First-principles data

CdIn2Se4 in I-42m
functional: r2SCAN+rVV10
electric field gradient Vzz at Cd: 0.56 ×10²¹ V/m²
Cd-site field-gradient asymmetry parameter: 0.11

NaPdHg in Imma
functional: DFT-r2SCAN
electric field gradient Vzz at Na: 0.29 ×10²¹ V/m²
Na-site field-gradient asymmetry parameter: 0.06
magnitude of e²qQ/h at the Na site: 0.721 MHz
max. NQR freq. (Na): 0.361 MHz
electric field gradient Vzz at Pd: -8.19 ×10²¹ V/m²
Pd-site field-gradient asymmetry parameter: 0.27

SrZnMnF6 in P312
functional: r2SCAN+U
electric field gradient Vzz at F: -4.72 ×10²¹ V/m²
F-site field-gradient asymmetry parameter: 0.58

ScAgAu2Zn2 in P-3m1
functional: DFT-r2SCAN
electric field gradient Vzz at Zn: 5.96 ×10²¹ V/m²
Zn-site field-gradient asymmetry parameter: 0.00
magnitude of e²qQ/h at the Zn site: 17.6 MHz
max. NQR freq. (Zn): 5.28 MHz